Calculated properties

Formula, Symmetry, Functional, Formation enthalpy [eV per atom]
Au5Ba2Cs, #63, r²SCAN, -0.68
Mg16Sb8N23F, #1, r²SCAN, -0.61
PdGe23N32, #166, r2SCANh, -0.03
LiSiSe2, #2, r2SCANh, -0.88
TlO(OH), R3m, r2SCAN+rVV10, -0.90
Ba8Ru7O24, P3m1, r²SCAN, -2.06
okayamalite (Ca2SiB2O7), -, r²SCAN, -3.08
Ag4CrF7, P21, r²SCAN, -1.82
mitrofanovite Pt3Te4, #166, r2SCAN+rVV10, -0.41
Ga11Cd12Ag12GdTe36, #8, r2SCAN+rVV10, -0.38
PtNiSi, #129, r²SCAN, -0.66
KGa3Cl8, P2/c, r2SCAN+rVV10, -1.51
GaZr4Sb, #187, r²SCAN, -0.57
NiIrGe2, P21/c, r2SCAN+rVV10, -0.36
PtNiFe, #62, r²SCAN, -0.23
Ta2SbO6F3, #5, r²SCAN, -2.77
Nb2Sn2O7, #1, r2SCAN+rVV10, -2.38
AlFeMnW, #216, r²SCAN, -0.09
AlInSi2Te6, #140, r2SCAN+rVV10, -0.20
PbTc2Mo7, #129, r2SCAN+rVV10, 0.05
Y5Si4, #62, r²SCAN, -0.84
LaCa2LiSeS3, #62, r²SCAN, -2.23
W3Ba4O12, #166, r²SCAN, -2.83
ZnAl3GeN5, Cm, r²SCAN, -1.09